[harmonic transition-state theory on rev-vdW-DF2] the reaction MoO2(acac)2* → MoO(acac)2* + O* on Mo(110) precovered with 4.6 H per nm², 1.75 nm² cell, acac: acetylacetonate (remark: this method missed its lab check on clean surfaces' barriers; may be too fast, as any rise to the separated fragments isn't counted): log10 of the probability of reaction per impinging gas molecule at 300 °C, provided the layer does not block it = 0.0
[harmonic transition-state theory on r2SCAN+rVV10//rev-vdW-DF2] the reaction HCOOH* → COOH* + H* on Rh(211) precovered with 1.7 acac per nm², 1.78 nm² cell, acac: acetylacetonate (remark: the same calculation in rev-vdW-DF2 missed its lab check on clean surfaces' barriers; any barrier to entering the layer is left out; no saddle, as the path falls straight to the products; the slab's lower magnetic state isn't used): log10 of the probability of reaction per impinging gas molecule at 300 °C, provided the layer does not block it = 0.0
[harmonic transition-state theory on rev-vdW-DF2] the reaction HCOOH* → HCO* + OH* on Ru(0001) precovered with 2.9 CH2CHCH2 per nm², 1.02 nm² cell (remark: this method missed its lab check on clean surfaces' barriers; any barrier to entering the layer is left out): log10 of the probability of reaction per impinging gas molecule at 300 °C, provided the layer does not block it = -0.1
[harmonic transition-state theory on r2SCAN+rVV10//rev-vdW-DF2] N2H4* dissociation to NH2NH* and H* on the Ir(111) surface with 1.9 preadsorbed EtCp ligands per nm², supercell area of 1.61 nm² (remark: the same calculation in rev-vdW-DF2 missed its lab check on clean surfaces' barriers; any barrier to entering the layer is left out): log10 of the probability of reaction per impinging gas molecule at 300 °C, provided the layer does not block it = 0.0